Calculated properties

According to r2SCAN+rVV10, the etch step (*Si)SiCl3 + *Ge-Cl → *Si-*Ge + SiCl4(g), where the two that stay were already bonded before the step (SiCl4 leaving, with a neighbour's Cl; once the site has reacted with 2 HCl) on Cl-covered Si0.5Ge0.5(100) surface (2×1, 1 Cl on each dimer atom) (before its 2.38 Å bond breaks, the reacting Si has bonded neighbors Cl at 2.04, 2.04, 2.04 Å and Si at 2.38 Å, simulation cell area 1.22 nm²) (remark: includes the strain of a crowded layer; its k-points omit Γ, so the gap may be too wide; may include the relief of strain in an etched pit; one random arrangement of the alloy) has an E_HOMO − E_vac of the slab (after the step, any gaseous product desorbed) of -6.23 eV and a position of the slab's lowest empty electronic level after the step and loss of any gaseous product (vacuum level set to zero) of -5.11 eV.

According to DD-PBE0 on HSE06 geometries, vanadium substituting for Si in sinoite (Si2N2O) (charge 0, spin 1/2, about C1 symmetry, nucleus: V with 1 O at 1.75 Å and 3 N at 1.84 to 1.85 Å, part of the defect and with the most spin) (remark: transition-metal guests' couplings missed their lab check; the orbital term is left out, and may be large) has a b(⁵¹V) (A∥ = a + 2b) of -94.3 MHz.

According to LAK with a full core hole on r2SCAN geometries, an O atom (neighbours Ga at 1.83 Å (which has 4 O), Ga at 1.84 Å (4 O), Zn at 2.02 Å (5 O)) in a-Ga-Zn-O (cation ratio Ga:Zn = 5:1) (no defects, quench #7, broadening = 1 eV, energy calibrated to expt. ZnO peak) (remark: such values missed their lab check; a learned potential made the glass) has a leading-edge position of the O K-edge XAS at σ_abs = 0.25 Mb of 532.67 eV, an O K-edge XAS centroid (528–548 eV) of 538.78 eV, a 1st peak energy in O K-XANES (of 3 peaks) of 534.8 eV, a photon energy of O K-edge absorption peak 2 of 3 of 542.1 eV and a photon energy at the 3rd of 3 O K-edge absorption maxima of 545.2 eV.

According to r2SCAN ΔSCF, Sb on Ga's site in zinc-blende GaSb in F-43m (charge +2, atom: Sb with 4 Sb at 2.85 Å, part of the defect) (remark: such values missed their lab check, which had only other elements; one k-point can split like atoms by about 0.3 eV; less sure, as charge may have moved towards the hole) has a ΔBE(Sb 3d) vs. defect-free bulk of 1.58 eV and a core-hole screening component of the antimony 3d XPS chemical shift vs. the defect-free crystal of -0.14 eV.

At the DFT (r2SCAN) level, Ta in an interstitial position in m-HfO2 (lowest-energy configuration for each charge state) (remark: not checked against measurements) shows a (1-/0) thermodynamic transition level above the valence band edge of 4.23 eV, a pressure coefficient of the (0/-1) charge transition level with respect to the valence band edge of 13 meV/GPa and a pressure coefficient of EC − ε(0/-1) of -8 meV/GPa.

According to HSE06 on r2SCAN+rVV10 geometries, Gd-substituted polar orthorhombic HfO2 with Gd on 6.25% of cation sites and 1.56% of the O sites vacant to compensate it (Hf30Gd2O63 SQS (one configuration), (001) film strained biaxially by -1%, collective polarization reversal, anions crossing the cation planes, Pbcm-mediated) (remark: not checked against measurements) has a polarisation switching barrier of 181.6 meV per formula unit.

At the ωB97X-D3(BJ) level, gaseous MoCl3(NCMe)2⁻ (quintet, in loosely held pieces, anion of: bis(acetonitrile)trichloromolybdenum) (remark: a ground state's spin is unsure) shows a least positive chlorine partial atomic charge (Hirshfeld) of -0.45 e and a max. Hirshfeld charge on one Cl atom of -0.44 e.

According to r2SCAN on HSE06 geometries, Al on B's site next to C on B's site in h-BN in P63/mmc (at the measured lattice, charge 0, spin 1/2, about C1 symmetry, nucleus: Al with 4 N at 1.75 to 2.09 Å, part of the defect, 2.72 Å from the atom with the most spin) (remark: the isotropic part lacks core polarization) has a ²⁷Al isotropic hyperfine coupling constant of 25.3 MHz and a ²⁷Al dipolar hyperfine coupling b (A∥ = a_iso + 2b) of 2.62 MHz.

At the DFT (r2SCAN) level, tetragonal W5Si3 in I4/mcm (W5Si3 structure, under uniaxial tensile stress along [001]) (remark: past the first instability in r2SCAN) shows a deformation energy ΔE at 7.5% strain in tension of 68.0 meV per atom, a deformation energy ΔE at 10% strain in tension of 112.3 meV per atom, a deformation energy ΔE at 12.5% strain in tension of 162.9 meV per atom, a deformation energy ΔE at 15% strain in tension of 216.9 meV per atom, a deformation energy ΔE at 17.5% strain in tension of 273.1 meV per atom and a deformation energy ΔE at 20% strain in tension of 331.1 meV per atom.

At the HISS level, a Si dangling bond (backed by one Ge, one O and one Si) with added O near the interface of HfO2/SiO2 on Si0.5Ge0.5(001) strained to Si (d = 0.6 Å into Si0.5Ge0.5, measured from interface 1 (SiO2 on the upper (001) face of Si0.5Ge0.5)) (remark: one site in one model; the site was built around H, so may be tight; a lower structure may be missing; the passivant also bonds to other atoms; not checked against measurements) shows a passivation reaction energy relative to O2 molecules, with the Fermi level at Si0.5Ge0.5 midgap (negative if exothermic) of -5.20 eV and a passivation reaction energy (negative if exothermic) from H2O, releasing H2 (Fermi level at mid-gap of Si0.5Ge0.5) of -2.44 eV.

At the DFT (r2SCAN) level, monoclinic Sn4Ni3 in C2/m (Ni3Sn4-type structure, axes b < c < a, β = 105°, in shear on (001) along [010], other stresses relaxed) shows a min. phonon freq. (16.3% shear strain, small-supercell q-points, excl. Γ acoustic modes, imaginary if < 0) of 1.73 THz.

According to DD-PBE0 on HSE06 geometries, Pt on a lattice site neighboring Sn on a lattice site in diamond cubic Si (charge -1, spin 1/2, about C1 symmetry, nucleus: Si with 4 Si at 2.36 to 2.37 Å, 3.83 Å from the atom with the most spin, mean of 2 alike) (remark: sensitive to the k-mesh) has a local spin population from Voronoi analysis of 0.034 electrons.

According to harmonic transition-state theory on rev-vdW-DF2, the surface reaction Ir(CH2CHCH2)3* + O* ⟶ Ir(CH2CHCH2)2* + CH2CH(CH2)O* on the Ir(100) slab (remark: this method missed its lab check on barriers; only an estimate, as no saddle converged) has a log10 of the site-normalized forward rate constant in s⁻¹ at unit coverages, 200 °C of 8.8, a log10 of the site-normalized forward rate constant in s⁻¹ at unit coverages, 300 °C of 9.5, a log10 of the site-normalized forward rate constant in s⁻¹ at unit coverages, 400 °C of 10.0 and a log10(k_rev/s⁻¹) at 300 °C, per site at unit coverages of -23.5.

At the HISS level, a Ga vacancy with added H near the interface of Si3N4 on the polar faces of Al0.25Ga0.75N (3.2 Å into the Al0.25Ga0.75N from interface 1, the metal face, (0001), of Al0.25Ga0.75N against Si3N4) (remark: one site in one model; the defect moves or rebonds away from this site; includes a wider rearrangement of the stack; a broken-symmetry spin state; the same calculation in HSE06 missed its lab check) shows a thermodynamic charge-state transition energy (+4/+1) from the valence band top of Al0.25Ga0.75N of 0.89 eV.

According to DFT (r2SCAN), N in an interstitial position in tetragonal RuO2 in P42/mnm (ground-state configuration, N kicks out O and occupies its site, 1 O neighbours, host O off lattice sites, N supplied by NH3 with H2 evolved) (remark: not checked against measurements; run without spin, though r2SCAN would give the crystal moments) has a dissolution energy neglecting zero-point vibrations of 4.94 eV and a ZPE-corrected solution energy of 4.53 eV.

At the r2SCAN+rVV10 level, the reaction N2H4(g) → NH2* + NH2* (dissociative adsorption; NH2 goes to the Ga atom and NH2 to the N atom) at two top atoms that face each other across a trough (bare Ga and bare N) on GaN(10-10) clean surface (1.32 nm² supercell) (remark: this method missed its lab check on barriers) shows a barrier height referenced to the adsorbed state of 2.47 eV, a ΔETS with reactants at infinite separation as reference of 0.29 eV and an activation energy of the reverse reaction of 1.99 eV.